| Formula | Symmetry | System | Method | Remark | Result |
|---|---|---|---|---|---|
| cubic AgNaS | F$\bar{4}$3m | - | hybrid DFT (HSE06) | - | theoretical smallest direct gap 1.391 eV |
| rhombohedral Cd$_{3}$Hg$_{2}$SeTe$_{4}$ | R3m | -1.6% biaxial strain in the (10-10) plane | DFT (r2SCAN) | - | cell volume per atom 33.5 Å^3/atom |
| rhombohedral AsOSc$_{2}$ | R$\bar{3}$m | - | DFT (r2SCAN) | - | crystallographic density D$_{x}$ 4.868 g/cm3; average nearest-neighbor distance 2.431 angstrom; a 3.512 angstrom; c 17.32 angstrom; average distance from the O site to its 6 nearest neighbors 2.367 angstrom |
| rhombohedral F$_{6}$LiNaSn$_{2}$ | R3 | - | DFT (r2SCAN) | doubtful | C$_{13}$ 11.55 GPa; C$_{33}$ 30.92 GPa; C$_{44}$ 8.51 GPa; ν$_{H}$ 0.324; polycrystalline longitudinal sound velocity 2.930 km s⁻¹; S-wave velocity of the polycrystalline material 1.495 km s⁻¹ |
| rhombohedral potassium thioantimonite (K$_{3}$SbS$_{3}$) | R3m | - | HISS | - | theoretical smallest direct gap 4.058 eV |
| hexagonal BaO$_{3}$Pd | P6$_{3}$22 | - | DFT (LDA) | - | formation enthalpy -1.73 eV atom⁻¹ |
| hexagonal O$_{3}$PdSr | P6$_{3}$22 | - | rMS-RPBEl | - | formation enthalpy -1.41 eV atom⁻¹ |
| hexagonal InSe$_{2}$V | P$\bar{6}$m2 | - | HISS | - | density of states within about 0.4 eV of the Fermi energy 0.363 states/eV per atom |
| monoclinic S$_{6}$TiZr$_{2}$ | C2/m | - | hybrid DFT (HSE06) | - | theoretical band gap 1.30 eV |
| rhombohedral Al$_{4}$BiP$_{3}$ | R3m | - | hybrid DFT (HSE06) | doubtful: it includes the strain energy of another functional's geometry | formation enthalpy -0.46 eV atom⁻¹ |
| rhombohedral PbS$_{4}$TeZn$_{4}$ | R3m | - | DFT (r2SCAN) | - | cell volume per atom 23.8 Å^3/atom |
| Mg2HgZnSe4 | I-42m | - | mBEEF | - | cell volume per atom 26.1 Å^3/atom |